*CCO → *C2 + *O on Mo(321) predosed with oxygen to 18.9 atoms nm⁻², simulation cell of 1.11 nm² in the surface plane by optB88-vdW//rev-vdW-DF2 (remark: the same calculation in rev-vdW-DF2 missed its lab check on clean surfaces' barriers; the surface itself rearranges; the layer rearranges into a higher form than its reference, and a lower one may exist; an adsorbed state may be short-lived; the layer has a lower arrangement that the search missed; the barrier may be too high, as the path starts above the reactants' lowest state; counts from the reactant's rearranged layer; the top may be too high, as its layer is in a higher form than the reactant's; may include a further rebuilding of the surface) → reverse activation barrier from the separately adsorbed products 2.67 eV
β-Si3N4 [P63/m], C on Si's site next to Hf on Si's site, charge -3, spin 1/2, about C1 symmetry, nucleus: C with 2 N at 1.38 to 1.42 Å and 1 Si at 1.93 Å, part of the defect and with the most spin by r2SCAN on HSE06 geometries (remark: in a test radical the isotropic part was over 25% off the all-electron value) → isotropic ¹³C hyperfine coupling a 123 MHz, axial ¹³C hyperfine coupling b (A∥ = a + 2b) 58.6 MHz
orthorhombic perovskite lead zirconium oxide [Pbam, orthorhombic], Nb on the Pb site, at the 4h position with 8 O nearest neighbours, average bond length 2.73 Å by r²SCAN → distance from the Nb atom to its nearest neighbour, O (charge +3) 1.93 Å, displacement of the Nb atom from the lattice site (charge +3) 0.48 Å, distance from the Nb atom to its nearest neighbour, O (charge +1) 2.12 Å, displacement of the Nb atom from the lattice site (charge +1) 0.69 Å, distance from the Nb atom to its nearest neighbour, O (charge -5) 2.19 Å, displacement of the Nb atom from the lattice site (charge -5) 1.43 Å
gas-phase dissociation Hf(NMe2)3(NSi2H6)⁺ (rearranged) → Hf(NMe2)3⁺ + NSi2H6 by ωB97M-V//ωB97X-D3(BJ) (remark: not checked against measurements) → dissociation energy at 0 K 3.27 eV
α-cristobalite SiO2(101) with a single-silanol density of 4.9 nm⁻², reaction O-Si(SiCl3)Cl2* + H2O → O-SiCl2(OH)* + SiHCl3 (co-reactant's ligand exchange; following O-H* + Si2Cl6 → O-Si(SiCl3)Cl2* + HCl; the grafted Si is bonded to one O of the surface; SiCl3 = trichlorosilyl), periodic cell with a 1.63 nm² cross section by transition-state theory on r2SCAN+rVV10 (remark: this method missed its lab check on barriers; a higher saddle may lie on the way; other bonds change too) → log10 of the rate constant of crossing the barrier in s⁻¹ (from the adsorbed state, 300 °C) -2.8, log10 of the rate constant of crossing the barrier in s⁻¹ (from the adsorbed state, 400 °C) -0.6
amorphous Ga2O3, O atom (bonded to 4 Ga; 3.99 Å from the defect) at interstitial H (charge +1; as a hydroxyl; nearest metals Ga at 2.3 Å, Ga at 2.4 Å, Ga at 2.7 Å, Ga at 2.7 Å and Ga at 3.0 Å) by LAK on r2SCAN geometries (remark: such values missed their lab check; a learned potential made the glass) → quadrupole coupling C_Q of ¹⁷O 3.63 MHz
amorphous In-Ga-Zn-O (In:Ga:Zn = 2:1:2), O atom (bonded to 1 In and 3 Zn; 2.86 Å from the defect) at an O vacancy holding one H (charge -1; as H on metal; the missing O was bonded to 1 In, 1 Ga and 1 Zn; nearest metals Ga at 1.8 Å, Zn at 1.9 Å, Zn at 2.5 Å, In at 2.7 Å and Ga at 3.6 Å) by HSE06 on r2SCAN geometries (remark: such values missed their lab check; a learned potential made the glass; it may ionize in a larger cell; metals trap two of the electrons, and in HSE06 such forms are almost never as stable as charge +1) → quadrupole coupling C_Q of ¹⁷O -1.68 MHz
clean AlSb(110), reaction Sb(CH3)3(g) → Sb(CH3)2* + CH3* (dissociative adsorption; Sb(CH3)2 goes to the Sb atom and CH3 to the Al atom) at two bonded surface atoms (bare Al and bare Sb), 1.61 nm² cell by RPBE//r2SCAN+rVV10 (remark: not checked against measurements) → adsorption energy before reaction (negative if bound) -0.32 eV, reaction energy (from the separated reactants to the product) -0.66 eV